Calculated properties

[DFT-r2SCAN] Zr2AgSi (P4/mmm): atomic volume = 18.5 Å³/atom